First-principles data

HSE06 hybrid DFT predicts that triclinic AcB2O4Br (P-1) has a calculated band gap of 5.90 eV.
r²SCAN+SOC predicts that cubic Cs2SrCaI6 (Fm-3m) has a r2SCAN gap with the coupling of 4.15 eV.
r2SCAN meta-GGA predicts that tetragonal Sr2Au4InGe3 (P-4m2) has a mean Bader charge (Sr) of 1.45 e, a mean Bader charge (Au) of -0.88 e, a mean Bader charge (In) of 0.48 e and a mean Bader charge (Ge) of 0.05 e.
r2SCAN meta-GGA predicts that Ba2RhGa3 (P63/mmc) has a mean Bader basin volume (Ba) of 26.7 Å³, a mean Bader basin volume (Rh) of 24.1 Å³ and a mean Bader basin volume (Ga) of 23.2 Å³.
r²SCAN+rVV10 gives tetragonal BaAu2Bi2 (P4/nmm) a reflectance (450 nm) of 46 %, a reflectance (550 nm) of 52 %, a reflectance (633 nm) of 54 % and a reflectance (650 nm) of 55 %.
r2SCAN meta-GGA gives WFeCo2 (P4/mmm) a states at the Fermi level per eV per atom of its element (W 5d) of 0.24, a states at the Fermi level per eV per atom of its element (Fe 3d) of 0.35 and a states at the Fermi level per eV per atom of its element (Co 3d) of 0.29.
r2SCAN meta-GGA gives monoclinic Li3Pm2DyS6 (C2/m) a nearest neighbours (Li–S) of 2.70 Å, a nearest neighbours (Dy–S) of 2.74 Å and a nearest neighbours (Pm–S) of 2.81 Å.
r2SCAN meta-GGA predicts that Fe8Ge2B3 (Pmmn) has an elastic constant (C44) of 88.6 GPa, an elastic constant (C55) of 119 GPa and an elastic constant (C66) of 126 GPa.
r2SCAN meta-GGA gives La2CuAl (P21/m) an energy of formation of -0.29 eV/atom.
r2SCAN meta-GGA gives Y3Np2O10 (C2/m) a net moment of 0.20 μB/atom.
r²SCAN shifted to the HSE06 gap predicts that orthorhombic Ac2MgMnS5 (Cmc2_1) has a refractive index at long wavelengths of 2.41, an electronic permittivity of 5.81, a refractive index at 589 nm of 2.53, a birefringence at long wavelengths of 0.034, a birefringence at 589 nm of 0.033 and an onset of direct absorption at 1 per μm of 3.16 eV.
r2SCAN meta-GGA predicts that tetragonal YNiRuSi2 (I-4m2) has an elastic constant (C11) of 256 GPa, an elastic constant (C12) of 118 GPa, an elastic constant (C13) of 103 GPa, an elastic constant (C33) of 248 GPa, an elastic constant (C44) of 104 GPa and an elastic constant (C66) of 125 GPa.
r2SCAN meta-GGA gives Y2Ag5Zn12 (R-3m) a resistivity times mean free path along worst axis of 17.5 ×10⁻¹⁶ Ω m².
r²SCAN+rVV10 gives rhombohedral Ti3IrS8 (R-3m) a plasma frequency of 2.50 eV, a rms Fermi velocity of 3.13 ×10⁵ m/s, a resistivity times mean free path of 25.7 ×10⁻¹⁶ Ω m², a lowest plasma frequency of 0.34 eV, a highest plasma frequency of 3.06 eV and a resistivity times mean free path along best axis of 17.3 ×10⁻¹⁶ Ω m².
r²SCAN+rVV10 shifted to the HSE06 gap predicts that monoclinic C13H14Cl2N2Pb (P2_1/m) has a refractive index at 589 nm (at 16° from a) of 1.78, a refractive index at 589 nm (along b) of 1.89 and a refractive index at 589 nm (at 28° from c) of 1.94.
r2SCAN meta-GGA predicts that monoclinic Na3Ca2TeO6 (C2/m) has a volume of 13.3 Å³/atom.
r2SCAN meta-GGA gives orthorhombic YZrFe10 (Pmmm) a mean Bader charge (Y) of 1.65 e, a mean Bader charge (Zr) of 1.61 e and a mean Bader charge (Fe) of -0.33 e.
r2SCAN meta-GGA predicts that monoclinic Na2CaZrO4 (P2/m) has an energy above hull of 33 meV/atom, a cohesive energy of 5.54 eV/atom and a density of 3.88 g/cm³.
r²SCAN shifted to the HSE06 gap predicts that IrBiP (P21/c) has a refractive index at long wavelengths of 5.03, an electronic permittivity of 25.3, a refractive index at 589 nm of 4.77, a birefringence at long wavelengths of 0.797, a birefringence at 589 nm of 0.951 and an onset of direct absorption at 1 per μm of 0.69 eV.
r²SCAN+U predicts that cubic Li4AgCu3F12 (Im-3) has a mean Bader charge (Li) of 0.92 e, a mean Bader charge (Ag) of 1.04 e, a mean Bader charge (Cu) of 1.43 e and a mean Bader charge (F) of -0.75 e.
r2SCAN meta-GGA gives monoclinic LaAgW2O8 (silver lanthanum tungstate) (C2/m) a mean electron mass of 1.90 m_e.
r2SCAN meta-GGA gives monoclinic K3Cr(CN)6 (P2_1/c) a magnetisation of 0.11 T.
r2SCAN meta-GGA predicts that hexagonal NbVP (P-62m) has an elastic constant (C11) of 375 GPa, an elastic constant (C12) of 163 GPa, an elastic constant (C13) of 153 GPa, an elastic constant (C33) of 354 GPa and an elastic constant (C44) of 149 GPa.
HSE06 hybrid DFT gives TiTe3 (P21/m) a calculated band gap with spin-orbit coupling of 0.00 eV.